Calculated properties

Compound & Symmetry & Case & Method & Remark & Electron band mass [m_e] & experimental value \\
\hline
Zr$_2$SrBaO$_6$ & Cmcm & biaxially strained by +1.6% in the (001) plane & DFT-PBE & - & 0.62 & - \\
PtTe$_2$ & - & isolated sheet, +2.25% uniaxial strain along the shortest lattice vector & DFT-PBE & doubtful & 0.21 & - \\
willemite-II Si$_3$N$_4$ & - & biaxially strained by -1.5% in the (110) plane & GFN1-xTB (tight binding) & - & 0.74 & Si3N4 (amorphous): electron mass = 0.5 m_e (film, approximate value) \\
ZrGeO4 & P2/c & - & LDA+U & - & 1.56 & - \\
ZnCdS$_2$ & P3m1 & biaxially strained by +3% in the (10$\bar{1}$0) plane & DFT-PBEsol & - & 0.13 & - \\
Cd$_2$Mg$_3$O$_5$ & I4/mmm & biaxially strained by +2.4% in the (100) plane & DFT-PBE & - & 0.22 & - \\
Li$_2$KPS$_4$ & I$\bar{4}$2m & - & DFT-PBE & - & 0.66 & - \\
MgZnO2 & P3m1 & - & DFT-PBE & - & 0.26 & - \\
Pb$_2$SSe & - & isolated sheet & LAK & doubtful & 0.17 & - \\
TaSbO$_5$ & P2/m & - & DFT-PBEsol & - & 0.42 & - \\
YGa$_2$B$_3$N$_6$ & P3m1 & - & WC & - & 1.82 & - \\
ZnMgSe$_2$ & P$\bar{4}$m2 & biaxially strained by +0.5% in the (100) plane & DFT-PBEsol & - & 0.13 & - \\